Simulation summary

* Sc5Se4 (I4/m, No. 87), substitutional Br impurity at the Se site, substituted fraction x = 1/12: PET-OMAD-S (machine-learned potential) substitutional energy 1.17 eV
* plumboselite (Pb3SeO5) (Cmc21, No. 36), substitutional Sb impurity at the Se site, substituted fraction x = 1/4: DFT (r2SCAN) (remark: doubtful: it includes the strain energy of another functional's geometry) substitutional energy 0.24 eV
* Cu3In2 (P-3m1, No. 164), neutral In vacancy, supercell size: 45 atoms, chemical potential limit: Cu-rich: DFT (PBEsol) (remark: doubtful) ΔEf 1.24 eV
* CaZnIn (Pnma), neutral In vacancy, 24-atom cell: DFT (PBEsol) mean density of states in a window of roughly ±0.4 eV centred on EF 0.467 states/eV per atom
* BaCuO2 (P3121), neutral Ba vacancy, 36-atom cell: DFT (r2SCAN) (remark: doubtful: the result may have an error that comes from the set-up or the analysis) average outward displacement of the defect's nearest neighbors 0.259 angstrom
* ordered PtSe1.4Te0.6 (Cm, No. 8), atomically thin sheet, 1-layer slab: r2SCAN+D3(BJ) (remark: doubtful) ionization potential 5.69 eV
* Ca2ZrSnN4 (P2/m), neutral Ca vacancy (site 1 of 2), 32-atom cell: DFT (PBEsol) (remark: doubtful: the moment doesn't fit the electron count, so bands are partly filled on this k-mesh) total magnetization of the cell 1.256 μB, maximum atom-resolved spin moment 0.128 μB
* Sr5Tl3 (Fmmm, No. 69), neutral Sr vacancy (site 1 of 3), supercell size: 32 atoms, chemical potential limit: Tl-rich: AM05 (remark: doubtful: it includes the strain energy of another functional's geometry) ΔEf 1.14 eV
* MnRu2Sb (Fm-3m), Fe substituting for Mn, 1 in 8: DFT (r2SCAN) substitutional energy 0.43 eV
* MgHg4STe4(1 0 0) surface (Imm2, No. 44), film 9.1 angstroms in thickness: DFT (PBEsol) calculated minimum direct band gap 0.485 eV
* RbSrCl2Br (P4/mbm, No. 127): evGW0@r2SCAN calculated minimum direct band gap 7.574 eV
* Be2Pb2PAs3 (C2, No. 5): hybrid DFT (HSE06) Pb–neighbour distance averaged over the 4 closest atoms 2.670 angstrom
* InAlO3 (R3, No. 146), substitutional Sn impurity at the Al site (site 2 of 2), substituted fraction x = 1/8: PET-OMat-S (machine-learned potential) substitutional energy 4.41 eV
* ordered GeS0.25Se0.75, substitutional Sb impurity at the Ge site (site 1 of 3) in a sheet, substituted fraction x = 1/16: sX-LDA (remark: doubtful: the k-mesh, or the interpolation on it, may be too coarse) calculated largest eigenvalue gap in the neighborhood of the Fermi level 0.624 eV, total magnetization of the cell 1 μB, maximum atom-resolved spin moment 0.398 μB
* ordered Hf0.25Ti0.75O2 (Immm, No. 71), substitutional N impurity at the O site (site 2 of 3), substituted fraction x = 1/32: SevenNet-0 (machine-learned potential) substitutional energy 4.42 eV
* SrMg3La2 (P4/mmm, No. 123): DFT (r2SCAN) ΔEf -0.10 eV atom⁻¹